Simulation summary

monoclinic HfO2 (P21/c), B on Hf's site, charge 0, spin 1/2, about C1 symmetry, nucleus: O with 3 Hf at 2.11 to 2.23 Å and 1 O at 2.19 Å, with the most spin | r2SCAN on HSE06 geometries (remark: in a test radical the isotropic part was over 25% off the all-electron value) | isotropic part of the ¹⁷O hyperfine tensor -74.6 MHz | b(¹⁷O) in A∥ = a + 2b -97.7 MHz
α-quartz SiO<sub>2</sub>, defect pair of P substituting for Si and H at an interstitial site, charge -1, spin 1/2, about C1 symmetry, nucleus: O with 2 Si at 1.61 Å, 3.78 Å from the atom with the most spin | hybrid DFT (HSE06) (remark: this charge is never the stable one) | isotropic part of the ¹⁷O hyperfine tensor -5.55 MHz | b(¹⁷O) in A∥ = a + 2b -0.62 MHz | electric quadrupole interaction constant eQV_zz/h of O-17 -5.47 MHz | EFG asymmetry parameter η 0.16 | atomic spin population (Voronoi partitioning) 0.014 electrons | PAW-sphere s spin population of the atom 0.001 electrons
alpha-Al<sub>2</sub>O<sub>3</sub>, defect pair of C substituting for O and H at an interstitial site, charge 0, spin 1/2, about C1 symmetry, nucleus: O with 4 Al at 1.87 to 1.99 Å, 2.7 Å from the atom with the most spin | PBEsol on HSE06 geometries | isotropic part of the ¹⁷O hyperfine tensor -20.0 MHz | b(¹⁷O) in A∥ = a + 2b -7.32 MHz | electric quadrupole interaction constant eQV_zz/h of O-17 2.13 MHz | atomic spin population (Voronoi partitioning) 0.044 electrons